Within HSE06 hybrid DFT, interstitial H near the interface of HfO2/SiO2 on Si0.75Ge0.25(001) strained to Si (0.0 Å into the Si0.75Ge0.25 from interface 1, the upper (001) face of Si0.75Ge0.25 against SiO2, bonded to 1 Ge + 1 Si at charge +1, bonded to 1 Si at charge -1) (remark: one site in one model) is found to have a net spin magnetic moment in charge state 0 of 1 μ_B, a minimum bond length at the H atom (H–Si bond), charge state 0 of 1.482 angstrom, an IAO-based partial atomic charge on H at total charge 0 of -0.14 e and a maximum Hirshfeld spin moment on a single atom (Ge), charge state 0 of 0.44 μ_B. Within HSE06 hybrid DFT, an interstitial O atom close to the interface between Al2O3 and 4H-SiC(0001) (0.4 Å into the amorphous Al2O3 from interface 2, the C face, (000-1), of 4H-SiC against Al2O3, bonded to 1 C + 2 Si at charge +2, bonded to 1 Al + 1 C at charge -2) (remark: one site in one model) is found to have a net spin magnetic moment in charge state 0 of 0.00 μ_B, a minimum bond length at the O atom (O–C bond), charge state 0 of 1.453 angstrom and an IAO-based partial atomic charge on O at total charge 0 of -0.68 e. Within HSE06 hybrid DFT, interstitial O near SiO2 on Si-strained Si0.5Ge0.5(001) (on the amorphous SiO2 side of interface 2 at 3.7 Å, 1 O + 1 Si neighbours in the 0 state and 2 Si in the -2 state) (remark: one site in one model) is found to have a net spin magnetic moment in charge state 0 of 0.00 μ_B, an O–O bond length, the shortest bond of the O atom, in charge state 0 of 1.451 angstrom and an IAO-based partial atomic charge on O at total charge 0 of -0.50 e. Within HSE06-D3(BJ) on r2SCAN+rVV10 geometries, atomic fluorine (one atom) on freestanding 1L 1H-WS2 with one vacancy in the top S sublayer (binding site reached on arrival from beneath) is found to have a net spin magnetic moment μ_s of 1 μ_B, a maximum magnitude of an atomic moment opposed to the main moment, PAW-sphere integrated of 0.12 μ_B, a maximum local moment magnitude, PAW-sphere integrated of 0.45 μ_B and a calculated Γ-point band gap (80-atom sheet supercell) of 1.01 eV. Within HSE06 hybrid DFT, C substituting for O, with F added, near the a-HfO2/a-InGaZnO4 interface (0.9 Å into the a-InGaZnO4 from interface 1) (remark: one site in one model) is found to have a net spin magnetic moment in charge state +1 of 0.00 μ_B. a missing oxygen atom with 2 added hydrogen atoms near the interface of SiO2 with the polar faces of Al0.25Ga0.75N (1.0 Å into amorphous SiO2 from interface 1 (metal-polar Al0.25Ga0.75N(0001)/SiO2)) was studied in HSE06 hybrid DFT (remark: one site in one model), where its net spin magnetic moment in charge state 0 equals 0.00 μ_B. Within HSE06 hybrid DFT, an O vacancy with added 2 F near the interface of SiO2 on the polar faces of 4H-SiC (model 3) (0.8 Å from interface 1 on the amorphous SiO2 side, Si-face (0001) 4H-SiC/SiO2 interface) (remark: one site in one model) is found to have a net spin magnetic moment in charge state 0 of 0.00 μ_B. V_O + 2 F near the a-La2O3/a-HfO2 interface (0.5 Å into the a-HfO2 from interface 1) was studied in HSE06 hybrid DFT (remark: one site in one model; its depth differs with its charge), where its net spin magnetic moment in charge state +2 equals 0.00 μ_B. Within HSE06 hybrid DFT, As substitutional at the W site of freestanding single-layer 2H-WS2 (remark: such sites, shapes and spins missed their lab check) is found to have a net spin magnetic moment (q = +1) of 0.0 μ_B, a separation between the As atom and its closest neighbour, S, for q = +1 of 2.39 angstrom, a Bader net charge on arsenic in charge state +1 of 0.79 e, a net spin magnetic moment (q = 0) of 1 μ_B, a separation between the As atom and its closest neighbour, S, for q = 0 of 2.39 angstrom and a Bader net charge on arsenic in charge state 0 of 0.84 e. Within HSE06 hybrid DFT, a germanium vacancy close to the interface between SiO2 and Si0.75Ge0.25(110) strained to the Si lattice constant (4.6 Å into the Si0.75Ge0.25 from interface 2, site bonded to 4 Si) (remark: one site in one model) is found to have a net spin magnetic moment in charge state -2 of 0.00 μ_B and a minimum silicon–silicon separation across the vacancy in the -2 charge state of 2.47 angstrom. Within HSE06 hybrid DFT, N substituting for O near the SiO2/GaN interfaces on both polar faces (SiO2/GaN interface #2 (N-polar, (000-1)), 2.6 Å on the amorphous SiO2 side, bonded to 2 Si) (remark: one site in one model) is found to have a net spin magnetic moment in charge state +2 of 1 μ_B, a minimum bond length at the N atom (N–O bond), charge state +2 of 1.314 angstrom, an IAO-based partial atomic charge on N at total charge +2 of -0.25 e and a maximum Hirshfeld spin moment on a single atom (N), charge state +2 of 0.58 μ_B. an interstitial H atom near the interface of Al0.25Ga0.75As strained in-plane to GaAs(001) (5.7 Å from interface 1 toward the GaAs bulk, bonded to 1 As and 1 Ga when q = +1, to 1 Ga when q = -1) was studied in HSE06 hybrid DFT (remark: one site in one model), where its net spin magnetic moment in charge state 0 equals 1 μ_B, its minimum bond length at the H atom (H–Ga bond), charge state 0 equals 1.670 angstrom, its IAO-based partial atomic charge on H at total charge 0 equals -0.07 e and its maximum Hirshfeld spin moment on a single atom (As), charge state 0 equals 0.33 μ_B. Ga_As defect close to the pseudomorphic In0.5Ga0.5As-on-InP(001) interface (9.6 Å into In0.5Ga0.5As from interface no. 2, site having 2 Ga and 2 In atoms as bonding partners) was studied in HSE06 hybrid DFT (remark: one site in one model), where its net spin magnetic moment in charge state -1 equals 1 μ_B, its Ga–Ga bond length, the shortest bond of the Ga atom, in charge state -1 equals 2.415 angstrom, its IAO-based partial atomic charge on Ga at total charge -1 equals -0.33 e and its maximum Hirshfeld spin moment on a single atom (Ga), charge state -1 equals 0.23 μ_B. Within HSE06 hybrid DFT, substitutional N on an O site near the amorphous Al2O3/amorphous InGaZnO4 interface (site in the amorphous InGaZnO4 film, 0.6 Å off interface 2, bonds to 1 aluminum, 1 gallium and 1 indium) (remark: one site in one model) is found to have a net spin magnetic moment in charge state +2 of 1 μ_B, a minimum bond length at the N atom (N–O bond), charge state +2 of 1.327 angstrom, an IAO-based partial atomic charge on N at total charge +2 of -0.26 e and a maximum Hirshfeld spin moment on a single atom (N), charge state +2 of 0.61 μ_B. a Si dangling bond with N_3 back-bonding and an added S, near the Si3N4/GaN interface on the polar faces (1.0 Å deep in a-Si3N4 on N-face GaN (000-1), interface 2) was studied in HSE06 hybrid DFT (remark: one site in one model; the passivant also bonds to other atoms; its rebonding leaves an atom further out short of a bond), where its net spin magnetic moment in charge state +1 equals 0.00 μ_B, its minimum bond length at the S atom (S–Si bond), charge state +1 equals 2.125 angstrom and its IAO-based partial atomic charge on S at total charge +1 equals -0.44 e. the oxygen interstitial (O_i) in the vicinity of the monolayer MoS2/a-HfO2 interface (0.4 Å into the monolayer MoS2 from interface 1, bonded to 3 Hf at charge +1, bonded to 3 Hf at charge -2) was studied in HSE06+D3(BJ) (remark: one site in one model; its depth differs with its charge), where its net spin magnetic moment in charge state -2 equals 0.00 μ_B, its minimum bond length at the O atom (O–Hf bond), charge state -2 equals 2.064 angstrom and its IAO-based partial atomic charge on O at total charge -2 equals -0.77 e. Within HSE06 hybrid DFT, the oxygen vacancy with an added nitrogen atom near the interface of Al2SiO5 deposited on GaN(0001) (0.8 Å deep in a-Al2SiO5 on Ga-face GaN (0001), interface 1) (remark: one site in one model) is found to have a net spin magnetic moment in charge state +1 of 0.00 μ_B, a minimum bond length at the N atom (N–O bond), charge state +1 of 1.575 angstrom and an IAO-based partial atomic charge on N at total charge +1 of -0.63 e. an As vacancy near the interface of HfO2 on GaAs(110) (0.9 Å into the GaAs from interface 1, the upper (110) face of GaAs against HfO2, at a site bonded to 3 Ga + 1 Hf) was studied in HSE06 hybrid DFT (remark: one site in one model), where its net spin magnetic moment in charge state +2 equals 1 μ_B, its shortest interatomic distance across the vacant site, Ga-Hf, for charge state q = +2 equals 3.20 angstrom and its maximum Hirshfeld spin moment on a single atom (Ga), charge state +2 equals 0.44 μ_B. a Si vacancy near the interface of nitrided SiO2 on Si(110) (8.4 Å into the Si from interface 1, at a site bonded to 4 Si) was studied in HSE06 hybrid DFT (remark: one site in one model), where its net spin magnetic moment in charge state -2 equals 0.00 μ_B and its minimum silicon–silicon separation across the vacancy in the -2 charge state equals 2.60 angstrom. an As dangling bond (backed by two Ga and one As) with O in place of the As near the interface of Al2O3 on As-terminated GaAs(001) (depth 1.2 Å in GaAs from interface 2, between its lower As-terminated (001) face and Al2O3) was studied in HSE06 hybrid DFT (remark: one site in one model), where its net spin magnetic moment in charge state -2 equals 0.00 μ_B, its minimum bond length at the O atom (O–Ga bond), charge state -2 equals 1.815 angstrom and its IAO-based partial atomic charge on O at total charge -2 equals -0.80 e. an O vacancy with 2 N in place of 2 O beside it near the interface of orthorhombic Hf0.5Zr0.5O2(100) on amorphous Al2O3 (0.0 Å into the a-Al2O3 from interface 1) was studied in HSE06 hybrid DFT (remark: one site in one model; involves a charge at which two N have bonded as N2 or its anion), where its net spin magnetic moment in charge state +2 equals 0.00 μ_B. Within HSE06 hybrid DFT, complex of Te_Se and an adjacent in-plane V_Se in a free-standing 2H-phase WSe2 monolayer (remark: such sites, shapes and spins missed their lab check) is found to have a net spin magnetic moment (q = 0) of 0.0 μ_B, a separation between the Te atom and its closest neighbour, W, for q = 0 of 2.69 angstrom, a Bader net charge on tellurium in charge state 0 of -0.28 e, a net spin magnetic moment (q = -1) of 1 μ_B, a separation between the Te atom and its closest neighbour, W, for q = -1 of 2.70 angstrom and a Bader net charge on tellurium in charge state -1 of -0.32 e. oxygen vacancy (V_O) close to the interface between amorphous ZrO2 and amorphous SiO2 (interface 2, depth 0.3 Å into a-SiO2, CN(Si) = 1, CN(Zr) = 2) was studied in HSE06 hybrid DFT (remark: one site in one model), where its net spin magnetic moment in charge state 0 equals 0.00 μ_B and its shortest interatomic distance across the vacant site, Si-Zr, for charge state q = 0 equals 2.86 angstrom. Within HSE06 hybrid DFT, hydrogen interstitial near the heterointerface of an amorphous Al2O3 film on amorphous Si3N4 (on the a-Si3N4 side, 2.4 Å from interface 2, bonds: 1 N at charge +1, 1 Si at charge -1) (remark: one site in one model) is found to have a net spin magnetic moment in charge state 0 of 1 μ_B, a minimum bond length at the H atom (H–Si bond), charge state 0 of 1.466 angstrom, an IAO-based partial atomic charge on H at total charge 0 of -0.16 e and a maximum Hirshfeld spin moment on a single atom (N), charge state 0 of 0.68 μ_B.